NaAg2YCl6 (space group R3) by DFT-r2SCAN -> elastic constant C33 41.28 GPa, elastic constant C44 9.43 GPa, Poisson's ratio (Hill average) 0.384, longitudinal speed of sound in a polycrystal 3.530 km/s, transverse speed of sound in a polycrystal 1.531 km/s, elastic Debye temperature 175.4 K
F₆HgPt (space group R3̄), on the lattice of NiHgF6 by DFT-PBEsol -> elastic constant C33 77.45 GPa, elastic constant C44 25.12 GPa, Poisson's ratio (Hill average) 0.406, longitudinal speed of sound in a polycrystal 3.306 km/s, transverse speed of sound in a polycrystal 1.315 km/s, elastic Debye temperature 190.3 K
MoNbSe₆W (space group P3m1) by GFN1-xTB (tight binding) (remark: doubtful: it relaxed to a cell whose proportions differ from the given one's by over 8%) -> elastic constant C33 97.06 GPa, elastic constant C44 11.82 GPa, Poisson's ratio (Hill average) 0.281
Sc4LiCu2Zn (space group R-3m) by DFT-r2SCAN -> elastic constant C33 130.0 GPa, elastic constant C44 32.33 GPa, Poisson's ratio (Hill average) 0.291, longitudinal speed of sound in a polycrystal 5.303 km/s, transverse speed of sound in a polycrystal 2.881 km/s, elastic Debye temperature 365.0 K
Hf5Ru3 (space group P4/mmm), on the lattice of Ti5Ru3 by DFT-HSE06 -> elastic constant C33 500.6 GPa, elastic constant C44 166.8 GPa, Poisson's ratio (Hill average) 0.303, longitudinal speed of sound in a polycrystal 5.775 km/s, transverse speed of sound in a polycrystal 3.071 km/s, elastic Debye temperature 416.1 K
CHfInNb (space group P3̄m1) by DFT-HSE06 -> elastic constant C33 276.8 GPa, elastic constant C44 104.5 GPa, Poisson's ratio (Hill average) 0.214, longitudinal speed of sound in a polycrystal 5.491 km/s, transverse speed of sound in a polycrystal 3.312 km/s, elastic Debye temperature 427.4 K
GaInN₂Y₄ (space group P6̄m2) by DFT-HSE06 -> elastic constant C33 177.1 GPa, elastic constant C44 60.52 GPa, Poisson's ratio (Hill average) 0.235, longitudinal speed of sound in a polycrystal 5.490 km/s, transverse speed of sound in a polycrystal 3.231 km/s, elastic Debye temperature 389.9 K
CuSb₃Ta₂ (space group P4̄m2) by optB88-vdW -> elastic constant C33 230.9 GPa, elastic constant C44 72.36 GPa, Poisson's ratio (Hill average) 0.262, longitudinal speed of sound in a polycrystal 4.517 km/s, transverse speed of sound in a polycrystal 2.567 km/s, elastic Debye temperature 310.9 K
Ba₅Ga₆ (space group P6̄m2), on the lattice of Ba5Al6 by DFT-HSE06 -> elastic constant C33 43.74 GPa, elastic constant C44 16.75 GPa, Poisson's ratio (Hill average) 0.200, longitudinal speed of sound in a polycrystal 3.031 km/s, transverse speed of sound in a polycrystal 1.856 km/s, elastic Debye temperature 191.0 K
K2NaSbO4 (space group I-4) by DFT-PBEsol -> elastic constant C33 25.18 GPa, elastic constant C44 13.03 GPa, Poisson's ratio (Hill average) 0.375, longitudinal speed of sound in a polycrystal 3.521 km/s, transverse speed of sound in a polycrystal 1.573 km/s, elastic Debye temperature 200.4 K
NbAgSi2 (space group P4/nmm) by HSE03+SOC -> elastic constant C33 228.9 GPa, elastic constant C44 81.79 GPa, Poisson's ratio (Hill average) 0.292, longitudinal speed of sound in a polycrystal 6.099 km/s, transverse speed of sound in a polycrystal 3.308 km/s, elastic Debye temperature 440.8 K
BiSiTe₂Ti₂ (space group P4̄m2) by r2SCAN+D3(BJ) -> elastic constant C33 172.1 GPa, elastic constant C44 41.13 GPa, Poisson's ratio (Hill average) 0.286